| formula | space group | functional | result |
|---|---|---|---|
| monoclinic MgZn₂O₃ | Cc | r²SCAN | mean Bader basin volume (Mg) 5.0 Å³; mean Bader basin volume (Zn) 10.7 Å³; mean Bader basin volume (O) 14.8 Å³ |
| tetragonal RbAgCdTe₂ | I4̄m2 | r²SCAN+rVV10 | distance to the next valence band 0.00 eV |
| cubic Ta₆GaSb | Pm3̄ | r²SCAN | mean Bader basin volume (Ta) 17.2 Å³; mean Bader basin volume (Ga) 17.1 Å³; mean Bader basin volume (Sb) 21.9 Å³ |
| tetragonal VNi₁₂As₃ | P4/mmm | r²SCAN | net magnetic moment 0.21 μB/atom |
| Ag2HgSnS4 | I-42m | r²SCAN+rVV10 shifted to the HSE06 gap | refractive index at long wavelengths 2.75; electronic permittivity 7.56; refractive index at 589 nm 2.79; birefringence at long wavelengths 0.041; birefringence at 589 nm 0.188; onset of direct absorption at 1 per μm 0.97 eV |
| Ba2CuGe | R3m | r²SCAN+rVV10 | mean Bader basin volume (Ba) 49.1 Å³; mean Bader basin volume (Cu) 20.8 Å³; mean Bader basin volume (Ge) 30.9 Å³ |
| orthorhombic MnAu₁₄Ga | Amm2 | r²SCAN | formation energy -0.05 eV/atom |
| monoclinic Ca₂MnScO₆ | P2₁/c | r²SCAN+U | log moment slope with log volume 1.36; hydrostatic bulk modulus 154 GPa |
| tetragonal YMg₂Si₂ | P4/mmm | r²SCAN | states at the Fermi level per eV per atom of its element (Y 4d) 0.57; states at the Fermi level per eV per atom of its element (Si 3p) 0.33 |
| monoclinic Tl₃YCl₆ | C2 | r²SCAN+rVV10 | volume 34.7 Å³/atom |
| TiPdAu4 | C2/m | r²SCAN | permittivity at 633 nm (ε1) 1.2; permittivity at 633 nm (ε2) 28 |
| orthorhombic Ba₃Au₄Bi₄ | Immm | r²SCAN+rVV10 | electrons per atom (filled shells, Ba 5p) 6.0; band centre from the Fermi level (filled shells, Ba 5p) -14.27 eV; electrons per atom (filled shells, Au 5d) 9.8; band centre from the Fermi level (filled shells, Au 5d) -4.79 eV; electrons per atom (filled shells, Bi 6s) 1.8; band centre from the Fermi level (filled shells, Bi 6s) -11.39 eV |